Simulation summary

Task: estimate the r²SCAN result for the (112̄0) face of IrPt₂Sn₄ in R3̄m, #166 (t_film = 10.6 Å).
Answer: specific surface energy 1.08 J m-2